Relaxed structures from a DFT study of these cases:
- the etch step (*Si)2(*SiF)SiF + F2(g) → (*Si)(*SiF)SiF2 + *SiF (F2 breaking the Si-Si back bond; biaxially strained by -2%) on Si(100)-(2×1), with one F on each dimer atom
- the etch step F2(g) → F (on a further Si) + F (on the site's neighbour Si and the site's own Si), with the surface's Si-Si (the named bond) parted (the first reaction of F2 near the Si-Si back bond of (*Si)2(*SiF)SiF; biaxially strained by -2%) on Si(100)-(2×1), with one F on each dimer atom

They can include metastable forms, forms that only their symmetry keeps from distorting, and reference structures, such as a clean host or a free molecule. Many lattices were held, and may come from another functional. Learned potentials proposed many of the starting structures, and made any amorphous part.

A slab (10 F, 16 H and 56 Si atoms), relaxed in r2SCAN+rVV10 with the first 32 atoms held:
82
Lattice="10.6541 0 0 0 10.6541 0 0 0 25" pbc="T T F"
H 0.789 0.789 6.004
H 6.115 0.788 6
H 1.874 1.874 6.004
H 7.203 1.876 6
H 3.453 3.453 6.004
H 8.778 3.451 6
H 4.538 4.538 6.004
H 9.866 4.539 6
H 0.788 6.115 6
H 6.117 6.117 6.004
H 1.876 7.203 6
H 7.201 7.201 6.004
H 3.451 8.778 6
H 8.78 8.78 6.004
H 4.539 9.866 6
H 9.865 9.865 6.004
Si 0 0 6.927
Si 5.327 0 6.927
Si 2.663 2.663 6.927
Si 7.99 2.663 6.927
Si 0 5.327 6.927
Si 5.327 5.327 6.927
Si 2.663 7.99 6.927
Si 7.99 7.99 6.927
Si 3.995 1.332 8.286
Si 9.322 1.332 8.286
Si 1.332 3.995 8.286
Si 6.659 3.995 8.286
Si 3.995 6.659 8.286
Si 9.322 6.659 8.286
Si 1.332 9.322 8.286
Si 6.659 9.322 8.286
Si 7.972 0.018 9.663
Si 5.344 2.646 9.664
Si 10.635 2.684 9.663
Si 2.644 5.345 9.663
Si 8.01 5.309 9.663
Si 0.019 7.97 9.663
Si 5.31 8.008 9.663
Si 2.683 10.636 9.662
Si 1.334 1.336 10.973
Si 3.995 3.997 10.978
Si 6.661 6.659 10.979
Si 9.322 9.319 10.975
Si 6.66 1.334 11.098
Si 9.324 3.999 11.101
Si 1.331 6.657 11.101
Si 3.996 9.322 11.098
Si 0 0.003 12.315
Si 2.662 2.667 12.33
Si 5.327 5.329 12.327
Si 7.996 7.987 12.331
Si 5.328 0.001 12.501
Si 7.99 2.668 12.503
Si 0.001 5.328 12.513
Si 2.666 7.988 12.501
Si 9.371 1.287 13.791
Si 3.952 1.381 13.798
Si 1.378 3.948 13.812
Si 6.613 4.047 13.801
Si 4.042 6.612 13.804
Si 9.279 6.705 13.816
Si 6.706 9.276 13.796
Si 1.287 9.374 13.785
Si 2.19 0.475 15.026
Si 0.481 2.173 15.032
Si 4.851 3.144 15.034
Si 3.146 4.847 15.041
Si 7.507 5.809 15.043
Si 5.806 7.516 15.034
Si 10.179 8.487 15.024
Si 8.468 10.183 15.025
F 2.604 0.052 16.515
F 0.059 2.557 16.529
F 5.268 2.729 16.524
F 2.743 5.261 16.535
F 7.898 5.389 16.538
F 5.395 7.94 16.524
F 10.613 8.112 16.523
F 8.056 10.6 16.516
F 10.64 5.895 17.679
F 10.595 4.705 18.421

A slab (10 F, 16 H and 56 Si atoms), relaxed in r2SCAN+rVV10 with the first 32 atoms held:
82
Lattice="10.6541 0 0 0 10.6541 0 0 0 25" pbc="T T F"
H 0.789 0.789 6.004
H 6.115 0.788 6
H 1.874 1.874 6.004
H 7.203 1.876 6
H 3.453 3.453 6.004
H 8.778 3.451 6
H 4.538 4.538 6.004
H 9.866 4.539 6
H 0.788 6.115 6
H 6.117 6.117 6.004
H 1.876 7.203 6
H 7.201 7.201 6.004
H 3.451 8.778 6
H 8.78 8.78 6.004
H 4.539 9.866 6
H 9.865 9.865 6.004
Si 0 0 6.927
Si 5.327 0 6.927
Si 2.663 2.663 6.927
Si 7.99 2.663 6.927
Si 0 5.327 6.927
Si 5.327 5.327 6.927
Si 2.663 7.99 6.927
Si 7.99 7.99 6.927
Si 3.995 1.332 8.286
Si 9.322 1.332 8.286
Si 1.332 3.995 8.286
Si 6.659 3.995 8.286
Si 3.995 6.659 8.286
Si 9.322 6.659 8.286
Si 1.332 9.322 8.286
Si 6.659 9.322 8.286
Si 7.972 0.018 9.662
Si 5.344 2.646 9.664
Si 10.636 2.683 9.663
Si 2.645 5.345 9.663
Si 8.011 5.308 9.663
Si 0.02 7.968 9.662
Si 5.31 8.008 9.663
Si 2.683 10.636 9.663
Si 1.336 1.337 10.976
Si 3.995 3.997 10.98
Si 6.661 6.659 10.977
Si 9.323 9.319 10.972
Si 6.66 1.333 11.097
Si 9.326 3.998 11.101
Si 1.332 6.655 11.102
Si 3.997 9.322 11.098
Si 2.66 2.67 12.334
Si 5.332 5.327 12.326
Si 7.993 7.99 12.327
Si 0.006 10.65 12.315
Si 5.33 0 12.502
Si 7.991 2.666 12.501
Si 0.002 5.325 12.515
Si 2.667 7.986 12.502
Si 9.371 1.279 13.782
Si 3.954 1.382 13.796
Si 1.377 3.95 13.823
Si 6.617 4.044 13.803
Si 4.046 6.61 13.799
Si 9.276 6.708 13.806
Si 6.707 9.276 13.8
Si 1.289 9.368 13.792
Si 2.194 0.474 15.024
Si 0.478 2.163 15.024
Si 4.853 3.141 15.035
Si 3.152 4.85 15.044
Si 7.513 5.809 15.04
Si 5.807 7.513 15.034
Si 10.179 8.477 15.029
Si 8.473 10.18 15.026
F 2.61 0.069 16.517
F 0.044 2.517 16.528
F 5.27 2.722 16.524
F 2.771 5.281 16.539
F 7.922 5.399 16.533
F 5.392 7.935 16.523
F 10.605 8.073 16.519
F 8.064 10.615 16.513
F 0.053 4.737 17.645
F 0.157 5.923 18.388

A slab (10 F, 16 H and 56 Si atoms), relaxed in r2SCAN+rVV10 with the first 32 atoms held:
82
Lattice="10.6541 0 0 0 10.6541 0 0 0 27.5" pbc="T T F"
H 0.789 0.789 6.004
H 6.115 0.788 6
H 1.874 1.874 6.004
H 7.203 1.876 6
H 3.453 3.453 6.004
H 8.778 3.451 6
H 4.538 4.538 6.004
H 9.866 4.539 6
H 0.788 6.115 6
H 6.117 6.117 6.004
H 1.876 7.203 6
H 7.201 7.201 6.004
H 3.451 8.778 6
H 8.78 8.78 6.004
H 4.539 9.866 6
H 9.865 9.865 6.004
Si 0 0 6.927
Si 5.327 0 6.927
Si 2.663 2.663 6.927
Si 7.99 2.663 6.927
Si 0 5.327 6.927
Si 5.327 5.327 6.927
Si 2.663 7.99 6.927
Si 7.99 7.99 6.927
Si 3.995 1.332 8.286
Si 9.322 1.332 8.286
Si 1.332 3.995 8.286
Si 6.659 3.995 8.286
Si 3.995 6.659 8.286
Si 9.322 6.659 8.286
Si 1.332 9.322 8.286
Si 6.659 9.322 8.286
Si 7.974 0.017 9.663
Si 5.345 2.646 9.663
Si 10.636 2.682 9.663
Si 2.645 5.345 9.663
Si 8.006 5.311 9.664
Si 0.019 7.971 9.663
Si 5.31 8.008 9.663
Si 2.683 10.633 9.662
Si 1.332 1.329 10.974
Si 3.996 3.998 10.977
Si 6.657 6.66 10.982
Si 9.323 9.32 10.979
Si 6.66 1.331 11.096
Si 9.322 3.997 11.097
Si 1.333 6.659 11.1
Si 3.995 9.319 11.099
Si 2.666 2.659 12.32
Si 5.32 5.333 12.334
Si 7.992 7.991 12.331
Si 0.002 10.652 12.327
Si 7.991 2.664 12.501
Si 10.652 5.329 12.504
Si 2.664 7.988 12.508
Si 5.33 10.651 12.5
Si 9.369 1.285 13.796
Si 3.954 1.377 13.793
Si 1.377 3.941 13.788
Si 6.616 4.048 13.795
Si 4.034 6.613 13.819
Si 9.277 6.706 13.809
Si 6.706 9.278 13.802
Si 1.288 9.368 13.802
Si 2.192 0.48 15.027
Si 0.483 2.178 15.027
Si 4.856 3.141 15.022
Si 3.14 4.826 15.025
Si 7.505 5.813 15.038
Si 5.803 7.52 15.039
Si 10.176 8.475 15.037
Si 8.471 10.179 15.035
F 2.613 0.079 16.519
F 0.075 2.591 16.52
F 5.273 2.74 16.516
F 2.707 5.182 16.53
F 7.9 5.4 16.534
F 5.41 7.949 16.532
F 10.584 8.07 16.532
F 8.067 10.601 16.527
F 2.726 7.39 17.681
F 2.888 8.579 18.407

A slab (10 F, 16 H and 56 Si atoms), relaxed in r2SCAN+rVV10 with the first 32 atoms held:
82
Lattice="10.6541 0 0 0 10.6541 0 0 0 27.5" pbc="T T F"
H 0.789 0.789 6.004
H 6.115 0.788 6
H 1.874 1.874 6.004
H 7.203 1.876 6
H 3.453 3.453 6.004
H 8.778 3.451 6
H 4.538 4.538 6.004
H 9.866 4.539 6
H 0.788 6.115 6
H 6.117 6.117 6.004
H 1.876 7.203 6
H 7.201 7.201 6.004
H 3.451 8.778 6
H 8.78 8.78 6.004
H 4.539 9.866 6
H 9.865 9.865 6.004
Si 0 0 6.927
Si 5.327 0 6.927
Si 2.663 2.663 6.927
Si 7.99 2.663 6.927
Si 0 5.327 6.927
Si 5.327 5.327 6.927
Si 2.663 7.99 6.927
Si 7.99 7.99 6.927
Si 3.995 1.332 8.286
Si 9.322 1.332 8.286
Si 1.332 3.995 8.286
Si 6.659 3.995 8.286
Si 3.995 6.659 8.286
Si 9.322 6.659 8.286
Si 1.332 9.322 8.286
Si 6.659 9.322 8.286
Si 7.974 0.017 9.662
Si 5.346 2.646 9.662
Si 10.637 2.681 9.662
Si 2.645 5.347 9.663
Si 8.008 5.309 9.663
Si 0.02 7.973 9.664
Si 5.307 8.009 9.663
Si 2.682 10.634 9.664
Si 1.332 1.33 10.977
Si 3.995 3.997 10.977
Si 6.658 6.661 10.978
Si 9.325 9.324 10.978
Si 6.657 1.33 11.095
Si 9.326 3.999 11.095
Si 1.338 6.664 11.102
Si 3.991 9.317 11.102
Si 0.001 0 12.33
Si 2.664 2.664 12.324
Si 5.327 5.327 12.328
Si 7.992 7.992 12.325
Si 7.992 2.665 12.492
Si 0.004 5.334 12.5
Si 2.664 7.991 12.523
Si 5.323 10.651 12.499
Si 9.367 1.293 13.795
Si 3.947 1.375 13.795
Si 1.382 3.956 13.794
Si 6.619 4.04 13.795
Si 4.05 6.608 13.819
Si 9.282 6.712 13.797
Si 6.703 9.277 13.795
Si 1.282 9.375 13.82
Si 2.178 0.501 15.038
Si 0.473 2.2 15.025
Si 4.861 3.131 15.024
Si 3.154 4.828 15.037
Si 7.527 5.8 15.025
Si 5.829 7.505 15.037
Si 10.156 8.483 15.04
Si 8.459 10.189 15.025
F 2.671 7.991 16.091
F 2.586 0.14 16.544
F 0.063 2.621 16.516
F 5.281 2.713 16.513
F 2.752 5.187 16.545
F 7.944 5.384 16.516
F 5.469 7.909 16.544
F 10.517 8.079 16.548
F 8.041 10.607 16.515
F 2.66 7.976 17.514

A slab (10 F, 16 H and 56 Si atoms), relaxed in r2SCAN+rVV10 with the first 32 atoms held:
82
Lattice="10.6541 0 0 0 10.6541 0 0 0 27.5" pbc="T T F"
H 0.789 0.789 6.004
H 6.115 0.788 6
H 1.874 1.874 6.004
H 7.203 1.876 6
H 3.453 3.453 6.004
H 8.778 3.451 6
H 4.538 4.538 6.004
H 9.866 4.539 6
H 0.788 6.115 6
H 6.117 6.117 6.004
H 1.876 7.203 6
H 7.201 7.201 6.004
H 3.451 8.778 6
H 8.78 8.78 6.004
H 4.539 9.866 6
H 9.865 9.865 6.004
Si 0 0 6.927
Si 5.327 0 6.927
Si 2.663 2.663 6.927
Si 7.99 2.663 6.927
Si 0 5.327 6.927
Si 5.327 5.327 6.927
Si 2.663 7.99 6.927
Si 7.99 7.99 6.927
Si 3.995 1.332 8.286
Si 9.322 1.332 8.286
Si 1.332 3.995 8.286
Si 6.659 3.995 8.286
Si 3.995 6.659 8.286
Si 9.322 6.659 8.286
Si 1.332 9.322 8.286
Si 6.659 9.322 8.286
Si 5.352 2.64 9.649
Si 7.994 0.008 9.675
Si 10.648 2.661 9.681
Si 8.008 5.307 9.667
Si 2.64 5.359 9.656
Si 0.006 7.989 9.662
Si 5.303 8.002 9.659
Si 2.665 10.65 9.657
Si 3.973 3.973 10.941
Si 1.279 1.255 11.024
Si 6.644 6.652 10.984
Si 9.373 9.356 11.022
Si 6.672 1.343 11.086
Si 9.338 4.005 11.101
Si 1.34 6.69 11.087
Si 3.989 9.333 11.071
Si 2.657 2.629 12.276
Si 5.317 5.252 12.319
Si 7.999 7.993 12.297
Si 8.009 2.665 12.503
Si 0.007 5.378 12.496
Si 2.617 8.065 12.503
Si 0.142 10.486 12.495
Si 5.33 10.651 12.463
Si 4.238 6.831 13.618
Si 3.922 1.335 13.746
Si 9.414 1.266 13.734
Si 1.366 3.92 13.723
Si 6.628 4.042 13.823
Si 9.285 6.751 13.792
Si 6.774 9.349 13.751
Si 1.539 9.143 14.315
Si 0.45 2.2 15.002
Si 4.946 2.97 15.038
Si 7.542 5.833 15.029
Si 5.926 7.612 15.01
Si 8.495 10.244 15.028
Si 2.186 0.566 15.115
F 3.443 5.988 15.067
Si 10.114 8.489 15.127
Si 3.014 4.339 15.289
F 2.466 8.32 15.456
F 7.992 0.014 16.49
F 5.454 2.466 16.469
F 0.009 2.711 16.457
F 7.925 5.416 16.526
F 5.384 7.954 16.474
F 2.717 0.5 16.631
F 10.203 7.973 16.647
F 2.532 4.416 16.792

A slab (10 F, 16 H and 56 Si atoms), relaxed in r2SCAN+rVV10 with the first 32 atoms held:
82
Lattice="10.6541 0 0 0 10.6541 0 0 0 27.5" pbc="T T F"
H 0.789 0.789 6.004
H 6.115 0.788 6
H 1.874 1.874 6.004
H 7.203 1.876 6
H 3.453 3.453 6.004
H 8.778 3.451 6
H 4.538 4.538 6.004
H 9.866 4.539 6
H 0.788 6.115 6
H 6.117 6.117 6.004
H 1.876 7.203 6
H 7.201 7.201 6.004
H 3.451 8.778 6
H 8.78 8.78 6.004
H 4.539 9.866 6
H 9.865 9.865 6.004
Si 0 0 6.927
Si 5.327 0 6.927
Si 2.663 2.663 6.927
Si 7.99 2.663 6.927
Si 0 5.327 6.927
Si 5.327 5.327 6.927
Si 2.663 7.99 6.927
Si 7.99 7.99 6.927
Si 3.995 1.332 8.286
Si 9.322 1.332 8.286
Si 1.332 3.995 8.286
Si 6.659 3.995 8.286
Si 3.995 6.659 8.286
Si 9.322 6.659 8.286
Si 1.332 9.322 8.286
Si 6.659 9.322 8.286
Si 7.973 0.017 9.663
Si 5.344 2.646 9.663
Si 10.636 2.683 9.662
Si 2.645 5.344 9.663
Si 8.01 5.308 9.663
Si 0.019 7.97 9.663
Si 5.312 8.007 9.663
Si 2.683 10.635 9.663
Si 1.333 1.334 10.974
Si 3.994 3.995 10.98
Si 6.662 6.657 10.98
Si 9.321 9.318 10.977
Si 6.66 1.333 11.096
Si 9.325 3.998 11.1
Si 1.331 6.656 11.1
Si 3.997 9.321 11.096
Si 10.653 0.002 12.317
Si 2.662 2.664 12.33
Si 5.326 5.328 12.328
Si 7.997 7.984 12.333
Si 7.991 2.666 12.501
Si 0.002 5.326 12.513
Si 2.667 7.987 12.5
Si 5.329 10.653 12.5
Si 9.369 1.285 13.793
Si 3.954 1.377 13.797
Si 1.378 3.947 13.811
Si 6.615 4.043 13.799
Si 4.043 6.612 13.805
Si 9.282 6.703 13.818
Si 6.705 9.273 13.796
Si 1.289 9.373 13.783
Si 2.19 0.474 15.023
Si 0.481 2.171 15.03
Si 4.852 3.141 15.031
Si 3.147 4.845 15.038
Si 7.51 5.804 15.041
Si 5.809 7.512 15.035
Si 10.181 8.488 15.021
Si 8.467 10.177 15.024
F 2.6 0.054 16.514
F 0.062 2.547 16.529
F 5.263 2.729 16.524
F 2.75 5.252 16.535
F 7.901 5.379 16.536
F 5.403 7.933 16.528
F 10.617 8.13 16.523
F 8.057 10.578 16.52
F 10.641 5.915 17.61
F 10.559 4.715 18.334

A slab (10 F, 16 H and 56 Si atoms), relaxed in r2SCAN+rVV10 with the first 32 atoms held:
82
Lattice="10.6541 0 0 0 10.6541 0 0 0 27.5" pbc="T T F"
H 0.789 0.789 6.004
H 6.115 0.788 6
H 1.874 1.874 6.004
H 7.203 1.876 6
H 3.453 3.453 6.004
H 8.778 3.451 6
H 4.538 4.538 6.004
H 9.866 4.539 6
H 0.788 6.115 6
H 6.117 6.117 6.004
H 1.876 7.203 6
H 7.201 7.201 6.004
H 3.451 8.778 6
H 8.78 8.78 6.004
H 4.539 9.866 6
H 9.865 9.865 6.004
Si 0 0 6.927
Si 5.327 0 6.927
Si 2.663 2.663 6.927
Si 7.99 2.663 6.927
Si 0 5.327 6.927
Si 5.327 5.327 6.927
Si 2.663 7.99 6.927
Si 7.99 7.99 6.927
Si 3.995 1.332 8.286
Si 9.322 1.332 8.286
Si 1.332 3.995 8.286
Si 6.659 3.995 8.286
Si 3.995 6.659 8.286
Si 9.322 6.659 8.286
Si 1.332 9.322 8.286
Si 6.659 9.322 8.286
Si 7.973 0.017 9.663
Si 5.345 2.646 9.663
Si 10.637 2.68 9.662
Si 2.645 5.346 9.663
Si 8.008 5.309 9.663
Si 0.019 7.972 9.663
Si 5.309 8.008 9.663
Si 2.684 10.633 9.663
Si 1.332 1.327 10.975
Si 3.997 3.998 10.978
Si 6.658 6.659 10.979
Si 9.324 9.321 10.978
Si 6.659 1.331 11.097
Si 9.323 3.994 11.096
Si 1.335 6.66 11.1
Si 3.996 9.319 11.1
Si 2.666 2.659 12.32
Si 5.323 5.333 12.333
Si 7.992 7.989 12.327
Si 0.002 10.651 12.329
Si 7.993 2.662 12.501
Si -0.001 5.328 12.499
Si 2.666 7.989 12.511
Si 5.33 10.65 12.503
Si 9.369 1.282 13.8
Si 3.953 1.376 13.794
Si 1.376 3.943 13.787
Si 6.617 4.044 13.794
Si 4.04 6.614 13.818
Si 9.279 6.705 13.8
Si 6.708 9.273 13.802
Si 1.288 9.368 13.806
Si 2.188 0.485 15.029
Si 0.48 2.183 15.026
Si 4.854 3.141 15.022
Si 3.14 4.83 15.021
Si 7.516 5.804 15.031
Si 5.814 7.511 15.041
Si 10.178 8.467 15.036
Si 8.473 10.172 15.035
F 2.608 0.092 16.524
F 0.072 2.596 16.52
F 5.269 2.75 16.519
F 2.707 5.185 16.525
F 7.931 5.389 16.522
F 5.424 7.932 16.537
F 10.587 8.05 16.528
F 8.063 10.584 16.528
F 2.713 7.378 17.659
F 2.838 8.574 18.383

A slab (10 F, 16 H and 56 Si atoms), relaxed in r2SCAN+rVV10 with the first 32 atoms held:
82
Lattice="10.6541 0 0 0 10.6541 0 0 0 25" pbc="T T F"
H 0.789 0.789 6.004
H 6.115 0.788 6
H 1.874 1.874 6.004
H 7.203 1.876 6
H 3.453 3.453 6.004
H 8.778 3.451 6
H 4.538 4.538 6.004
H 9.866 4.539 6
H 0.788 6.115 6
H 6.117 6.117 6.004
H 1.876 7.203 6
H 7.201 7.201 6.004
H 3.451 8.778 6
H 8.78 8.78 6.004
H 4.539 9.866 6
H 9.865 9.865 6.004
Si 0 0 6.927
Si 5.327 0 6.927
Si 2.663 2.663 6.927
Si 7.99 2.663 6.927
Si 0 5.327 6.927
Si 5.327 5.327 6.927
Si 2.663 7.99 6.927
Si 7.99 7.99 6.927
Si 3.995 1.332 8.286
Si 9.322 1.332 8.286
Si 1.332 3.995 8.286
Si 6.659 3.995 8.286
Si 3.995 6.659 8.286
Si 9.322 6.659 8.286
Si 1.332 9.322 8.286
Si 6.659 9.322 8.286
Si 2.659 0.025 9.641
Si 5.32 7.999 9.649
Si 7.967 0.018 9.661
Si 5.334 2.649 9.668
Si 10.636 2.689 9.674
Si 2.644 5.337 9.665
Si 8.025 5.299 9.685
Si 0.027 7.948 9.664
Si 1.328 1.354 11.007
Si 3.959 3.971 10.998
Si 6.64 6.633 10.986
Si 9.313 9.296 10.951
Si 4.022 9.387 11.003
Si 6.659 1.346 11.096
Si 1.341 6.634 11.118
Si 9.371 4.009 11.151
Si 5.261 5.326 12.344
Si 8.01 7.943 12.312
Si 10.617 10.646 12.291
Si 2.665 2.649 12.411
Si 2.671 8.105 12.362
Si 7.97 2.69 12.503
Si 5.337 10.636 12.481
Si 0.089 5.286 12.625
Si 4.056 6.824 13.684
Si 1.259 9.353 13.734
Si 9.294 1.231 13.755
Si 3.951 1.297 13.824
Si 6.568 4.06 13.803
Si 9.276 6.669 13.819
Si 6.712 9.234 13.755
Si 1.418 3.842 14.003
F 2.876 6.159 14.594
Si 2.143 0.399 15.035
Si 0.375 2.04 15.036
Si 10.177 8.453 15.006
Si 8.448 10.129 15.012
Si 5.023 2.923 15.123
Si 7.487 5.803 15.052
Si 5.806 7.529 15.051
Si 2.999 3.953 15.835
F 5.774 2.281 16.389
F 10.491 2.42 16.498
F 7.882 5.373 16.543
F 5.386 7.991 16.523
F 10.624 8.072 16.496
F 2.545 10.533 16.493
F 8.028 10.525 16.504
F 2.52 2.761 16.808
F 3.093 5.174 16.84

A slab (10 F, 16 H and 56 Si atoms), relaxed in r2SCAN+rVV10 with the first 32 atoms held:
82
Lattice="10.6541 0 0 0 10.6541 0 0 0 25" pbc="T T F"
H 0.789 0.789 6.004
H 6.115 0.788 6
H 1.874 1.874 6.004
H 7.203 1.876 6
H 3.453 3.453 6.004
H 8.778 3.451 6
H 4.538 4.538 6.004
H 9.866 4.539 6
H 0.788 6.115 6
H 6.117 6.117 6.004
H 1.876 7.203 6
H 7.201 7.201 6.004
H 3.451 8.778 6
H 8.78 8.78 6.004
H 4.539 9.866 6
H 9.865 9.865 6.004
Si 0 0 6.927
Si 5.327 0 6.927
Si 2.663 2.663 6.927
Si 7.99 2.663 6.927
Si 0 5.327 6.927
Si 5.327 5.327 6.927
Si 2.663 7.99 6.927
Si 7.99 7.99 6.927
Si 3.995 1.332 8.286
Si 9.322 1.332 8.286
Si 1.332 3.995 8.286
Si 6.659 3.995 8.286
Si 3.995 6.659 8.286
Si 9.322 6.659 8.286
Si 1.332 9.322 8.286
Si 6.659 9.322 8.286
Si 7.968 0.023 9.649
Si 5.335 2.667 9.676
Si 10.635 2.681 9.665
Si 2.661 5.333 9.662
Si 7.989 5.32 9.682
Si 0.032 7.966 9.656
Si 5.323 7.992 9.656
Si 2.676 10.629 9.659
Si 9.301 9.298 10.942
Si 1.323 1.315 10.982
Si 4.028 4.045 11.021
Si 6.58 6.605 11.024
Si 6.67 1.343 11.085
Si 9.334 4.009 11.101
Si 1.362 6.666 11.089
Si 4.005 9.313 11.072
Si 2.665 2.67 12.295
Si 7.956 7.982 12.275
Si 10.579 10.645 12.319
Si 5.324 0.002 12.461
Si 7.993 2.68 12.5
Si 0.052 5.331 12.499
Si 5.155 5.471 12.494
Si 2.738 7.943 12.504
Si 1.503 9.563 13.617
Si 4.019 1.442 13.749
Si 6.588 4.083 13.727
Si 9.239 6.683 13.722
Si 6.664 9.25 13.744
Si 9.37 1.3 13.824
Si 1.425 3.954 13.795
Si 3.814 6.868 14.32
Si 2.286 0.592 15.012
Si 0.508 2.21 15.032
Si 4.918 3.16 15.024
Si 7.518 5.77 15
Si 8.301 10.267 15.036
Si 3.167 4.784 15.126
Si 5.894 7.515 15.113
F 0.658 8.751 15.053
Si 9.662 8.33 15.285
F 2.995 7.796 15.461
F 2.631 0.05 16.475
F 7.803 0.114 16.471
F 0.09 2.589 16.529
F 5.346 2.656 16.484
F 8.023 5.331 16.457
F 2.653 4.867 16.648
F 5.834 8.043 16.63
F 9.745 7.851 16.788
